Simulation summary

Crystal  Space group  Case  Theory  Formation energy from the elements [eV/atom]  experimental value
SrTiSi2O7·3H2O  P1  -  r²SCAN  -2.20  -
Zn4N2BrCl  P21, No. 4  -  r²SCAN  -0.58  -
CaCuAs  P63/mmc  -  r²SCAN+rVV10  -0.95  -
Po2O3(CO3)  Cmc21, No. 36  -  r²SCAN+rVV10  -1.20  -
Hg3PoF6  R-3  -  optB86b-vdW  -1.58  -
HfGeTe4  Cmc21, No. 36  -  rev-vdW-DF2  -0.45  -
SrLa3Te2  I4mm, No. 107  -  GGA-PBE  -1.00  -
NaOH  P4/nmm, No. 129  -  rev-vdW-DF2  -1.37  NaOH (Cmcm): formation enthalpy -425.61 kJ/mol (298.15 K)
CaTa2N4  Pnma, No. 62  -  r²SCAN  -1.40  -
MgPdF4  I-4, No. 82  -  r²SCAN  -2.46  -
SbSeI  Pmn21, No. 31  -  optB86b-vdW  -0.21  SbSeI (Pnma): formation enthalpy -22.3 kcal/mol, or -0.322 eV/atom (vapour pressure measurement)
NOF3  Pnma, No. 62  -  r²SCAN+D4  -0.58  -
La2YS4  I-42d, No. 122  -  r²SCAN  -2.39  -
ScMoCN  P63mc, No. 186  -  r²SCAN  -1.04  -
AgOCN  P21/m, No. 11  -  r²SCAN+D4  -0.29  formation enthalpy -88.3 kJ/mol (298.15 K)
Nd2TiO2N2  Cmce, No. 64  nonmagnetic calculation  r²SCAN  -2.56  -
SbAsO3  P21, No. 4  -  rev-vdW-DF2  -1.32  -
scheelite-type NaReO4  -  -  r²SCAN  -1.98  formation enthalpy -1.826 eV/atom (298 K)
epsilon-FeO(OH)  Pmn21  -  r²SCAN+U  -1.48  FeO(OH) (goethite, Pnma): formation enthalpy -561.66 kJ/mol, or -1.4553 eV/atom (298.15 K)
HfP  Fm-3m  -  r²SCAN  -1.37  -
Li2CoRhS4  P2/m, No. 10  -  r²SCAN  -0.93  -
ThC4  P-3m1, No. 164  -  r²SCAN  -0.08  -
Si4(OH)5F11  P1, No. 1  -  r²SCAN+rVV10  -2.65  -
IrAs  P212121, No. 19  nonmagnetic calculation  r²SCAN  -0.19  -
β-ZrSi  Cmcm, No. 63  -  r²SCAN  -0.98  ZrSi (B27 orthorhombic, Pnma): formation enthalpy -35 kcal/mol
K2TiH6  R32, No. 155  -  r²SCAN  -0.14  -
Y2PI2  P-3m1, No. 164  -  r²SCAN+rVV10  -1.77  -
Ba5Zr5Ge2S19  C2/m  -  r²SCAN+rVV10  -1.80  -
Gd2H4S  R-3m, No. 166  -  r²SCAN  -1.15  -
RbSn2Cl5  I4/mcm  -  r²SCAN+rVV10  -1.53  -
Rb2ZrTe3  Cmc21  -  r²SCAN+rVV10  -1.20  -
Na5TiNb3O12  P3, No. 143  -  r²SCAN  -2.67  -